Computed values

We ran ωB97M-V//r²SCAN+rVV10 with a CCSD(T) cluster correction on the etch step H2O2(g) → H2O (near the surface, with no covalent bond to it) + O (on the site's own Ge and its neighbour Si), with the surface's Ge-Si (the named bond) parted (the first reaction of H2O2 near the Ge-Si dimer bond of (*Si)2(*SiH)GeH; Ge in place of the reacting Si atom) on (2×1) Si(100) with H on every dimer atom, one each (cell area 1.18 nm²) (remark: r2SCAN+rVV10 missed its lab check on barriers; another bond may react more easily) and found that its reaction barrier with respect to the adsorbed reactant is 1.11 eV, its energy of the transition state relative to the isolated reactants is 0.89 eV, its reverse barrier is 5.65 eV and its largest cumulative energy rise between any state and a later one on the reaction pathway is 1.11 eV.
We ran r²SCAN+rVV10 on the reaction O-H* + SiH2I2 → O-SiH2I* + HI (first ligand exchange) on amorphous SiO₂ with 4.1 OH groups per square nanometer (surface supercell of 1.45 nm²) (remark: this method missed its lab check on barriers; one patch of a glass that a learned potential made) and found that its activation energy with respect to the adsorbed reactant is 0.87 eV, its apparent activation energy (TS relative to the separated reactants) is 0.17 eV, its reverse reaction barrier relative to the adsorbed product state is 0.81 eV and its overall barrier height, largest energy difference between any state and a later, higher one, counting desorption is 0.87 eV.
When the reaction C4H12NOSi* + H* → C4H13NOSi at a full inhibitor layer of bis(dimethylamino)dimethylsilane (bound by SiMe2(NMe2)2 + H* → SiC4H12N* + C2H7N; 2.0 per nm²) on beta-Si₃N₄ (0001) with 6.0 OH and 6.0 NH groups per nm² (supercell area of 1.50 nm²) is calculated with ωB97M-V//r²SCAN+rVV10 (remark: r2SCAN+rVV10 missed its lab check on layers' densities and losses; the products lie above the transition state; the slab has a lower form), the activation energy barrier is 2.73 eV.